- slab of Pca2_1 Hf₀.₅Zr₀.₅O₂(111) in contact on both sides with the (111) surface of short-circuited rhodium electrodes, 6 cation planes thick, ordered alloy, fcc Rh strained to fit the film, abrupt single-domain model, polarization counted from cubic fluorite, with 1/2 O added and 1/2 H added for each outermost cation at its top interface, polarized away from the top interface, at the interface that the polarization points toward: r2SCAN+rVV10 (remark: not checked against measurements) area-normalised count of contacts from film oxygen to electrode rhodium 6.6 per nm², shortest O(film)–Rh(electrode) distance 2.02 angstrom, interatomic distance averaged over O(film)···Rh(electrode) contacts 2.07 angstrom, area-normalised count of contacts from film zirconium to electrode rhodium 17.7 per nm², shortest Zr(film)–Rh(electrode) distance 2.87 angstrom, interatomic distance averaged over Zr(film)···Rh(electrode) contacts 3.37 angstrom